First-principles data

rev-vdW-DF2 run on the reaction Mo(PhEt)2* → Mo(PhEt)* + PhEt* on Mo(321) precovered with 5.4 CO per nm², 1.67 nm² cell, PhEt: ethylbenzene (remark: this method missed its lab check on clean surfaces' barriers; an adsorbate's ring lies on the surface, and has nearly left its metal) finished: activation barrier from the adsorbed reactant = 0.40 eV
optB88-vdW//rev-vdW-DF2 run on reaction Rh(MeCp)(chd)* → Rh(cyclo[C(CH2)CHCHCHCH])(chd)* + H* on Rh(211) precovered with 7.9 O per nm², 1.78 nm² cell, chd: 1,3-cyclohexadiene (remark: the same calculation in rev-vdW-DF2 missed its lab check on clean surfaces' barriers; the layer rearranges into a higher form than its reference, and a lower one may exist; an adsorbate's ring lies on the surface, and has nearly left its metal) finished: activation barrier from the adsorbed reactant = 0.50 eV